## GeSb2Se4 (#119)
WC results
heat of formation: -0.2 eV per atom

## EuGeN2 (#156)
GGA-PBE results
heat of formation: -0.3 eV per atom

## TiMoSe2Te2 (#156)
vdW-DF-cx results
remark: doubtful: it includes the strain energy of another functional's geometry
heat of formation: -0.6 eV per atom

## Hf2GeO6 (#139)
GGA-PBEsol results
heat of formation: -2.7 eV per atom

## MgZnO2 (#156), P3m1 chemical order, 33% hetero-pairs
r2SCAN meta-GGA results
remark: doubtful: it includes the strain energy of another functional's geometry
heat of formation: -2.3 eV per atom

## NaCuCdTe2 (#115)
PBE+D3(BJ)+SOC results
remark: doubtful: it includes the strain energy of another functional's geometry
heat of formation: -0.2 eV per atom

## SrPb2TeO6 (#225)
GGA-PBE results
heat of formation: -1.4 eV per atom

## InAlAsBi (#156)
MACE-MPA-0 (machine-learned potential) results
heat of formation: 0.0 eV per atom

## Rb2CuSbCl6 (P-3m1)
MACE-MPA-0 (machine-learned potential) results
heat of formation: -1.3 eV per atom

## B4C3 (#166)
RPBE results
remark: doubtful: it includes the strain energy of another functional's geometry
heat of formation: 0.2 eV per atom

## In3AlAs3Sb (#160)
SCAN results
remark: doubtful: it includes the strain energy of another functional's geometry
heat of formation: -0.3 eV per atom

## KNaNiF4 (Fmm2)
GGA-PBE results
heat of formation: -2.3 eV per atom